Simulation summary

| Crystal | Symmetry | Method | Remark | Magnetization M [μ_B/atom] |
|---|---|---|---|---|
| Y3SiTe2 | I4/mmm | r2SCAN+rVV10 | - | 0.00 |
| Hf5Si4 | Pnma | DFT (r2SCAN) | - | 0.00 |
| AcO | R-3m | r2SCAN+rVV10 | the magnetic order is undecided | 0.17 |
| Cd2Zn3Se3S2 | Cmc2_1 | DFT (r2SCAN) | - | 0.00 |
| KLiLa4Ge2Te3 | P3m1 | DFT (r2SCAN) | - | 0.00 |
| Mg2CdBeS4 | Pmn2_1 | r2SCAN+rVV10 | - | 0.00 |
| Na2TlSb | Fm-3m | r2SCAN+rVV10 | - | 0.00 |
| TiSn3O5 | Pmc2_1 | HSEsol | - | 0.00 |
| Mn6Ge | P-1 | DFT (r2SCAN) | - | 0.00 |
| V9S16 | Pm | DFT (r2SCAN) | the magnetic order is undecided | 0.00 |
| Ba3GaN3 | Cmcm | DFT (r2SCAN) | - | 0.00 |
| NaCa4GaAs2Te3 | P2_1/c | r2SCAN+rVV10 | - | 0.00 |
| MnGeTe2 | R-3m | DFT (r2SCAN) | - | 0.00 |
| Th2Mg2C3 | I213 | r2SCAN+rVV10 | - | 0.00 |
| β-CuAlO2 | - | DFT (r2SCAN) | - | 0.00 |
| Pa3SbN4 | R-3m | DFT (r2SCAN) | - | 0.00 |
| KCr27S42 | P-3 | DFT (r2SCAN) | the magnetic order is undecided | 0.79 |
| Zr36CoAl17C18 | Amm2 | DFT (r2SCAN) | the magnetic order is undecided | 0.01 |
| La2MgSiO6 | R-3 | r2SCAN+U | - | 0.00 |
| NdY3S6 | P2_1/m | r2SCAN+rVV10 | 4f moments left out | 0.00 |
| Ba2B2O5 | P2_1 | DFT (r2SCAN) | - | 0.00 |
| Ti6RhGa | P-6m2 | DFT (r2SCAN) | - | 0.12 |
| Cu2ReBr6 | P2_1/c | r2SCAN+rVV10 | - | 0.00 |
| ReSb5O12(SO4)4 | P-1 | DFT (r2SCAN) | - | 0.00 |
| K2Sn2O3 | Pmna | r2SCAN+rVV10 | - | 0.00 |
| LiScTe2 | R-3m | DFT (r2SCAN) | - | 0.00 |
| Ba2Sr3Sb3 | P6_3/mcm | r2SCAN+rVV10 | the magnetic order is undecided | 0.11 |
| Ag2Al2Sn3GeS8 | P2_1 | r2SCAN+rVV10 | - | 0.00 |
| Cr3SbO6 | P2/c | r2SCAN+U | - | 0.00 |
| CsLi10MgGeSb3S16 | P-1 | r2SCAN+rVV10 | - | 0.00 |
| LuY12Mg45 | R3m | DFT (r2SCAN) | - | 0.00 |
| PbThO4 | Pca2_1 | HSE06+D3 | - | 0.00 |